DFT results

Task: estimate the rev-vdW-DF2 result for ReAsF [P-6m2] (at 1.5 GPa) (remark: doubtful: the cell isn't fully relaxed).
Answer: density of electronic states g(E) within roughly 0.2 eV on either side of the Fermi level 0.693 states/eV per atom

Q: What does MS2 give for CaGe2 [P63mc] (+3% biaxial strain in the (0001) plane)?
A: The density of electronic states g(E) within roughly 0.2 eV on either side of the Fermi level is 0.123 states/eV per atom.

Task: estimate the DFT (PBE) result for bct Sn [I4/mmm].
Answer: density of electronic states g(E) within roughly 0.2 eV on either side of the Fermi level 0.539 states/eV per atom, average v$_{F}$ 14.92 10⁵ m/s, isotropic shear modulus μ (Hill approximation) 7.18 GPa, VRH Young's modulus 20.46 GPa, C$_{11}$ 57.61 GPa and C$_{12}$ 41.96 GPa
In experiments on Sn (I41/amd), the Young's modulus is 45 GPa (approximate). In experiments on Sn (tetragonal, I41/amd), the shear modulus is 18 GPa (298 K).

Task: estimate the DFT (LDA) result for Ba$_{2}$PdO$_{3}$ [Immm] (remark: doubtful).
Answer: density of electronic states g(E) within roughly 0.2 eV on either side of the Fermi level 0.153 states/eV per atom

Q: What does PBE+D3(BJ) give for SbNbTe$_{4}$ [P$\bar{6}$m2] (+2.4% strain along the [1$\bar{1}$00] axis, no transverse cell relaxation)?
A: The density of electronic states g(E) within roughly 0.2 eV on either side of the Fermi level is 0.880 states/eV per atom, the energy relative to the unstrained structure is 2.307 meV/atom and the applied uniaxial stress (σ > 0 for tension) is 1.137 GPa.

Q: What does optB86b-vdW give for Mn$_{3}$RuGe$_{4}$ [R3] (under 4 GPa)?
A: The density of electronic states g(E) within roughly 0.2 eV on either side of the Fermi level is 0.577 states/eV per atom, the spin polarisation in the vicinity of the Fermi level is -18.69 % and the maximum site-projected spin moment is 2.299 μ_B.

Task: estimate the DFT (LDA) result for MgSiP$_{2}$ [P3m1] (in the unit cell of MgSiAs$_{2}$).
Answer: density of electronic states g(E) within roughly 0.2 eV on either side of the Fermi level 0.157 states/eV per atom and average v$_{F}$ 1.992 10⁵ m/s

Q: What does DFT (PBEsol) give for Cu6GaGe [Pmm2]?
A: The density of electronic states g(E) within roughly 0.2 eV on either side of the Fermi level is 0.279 states/eV per atom.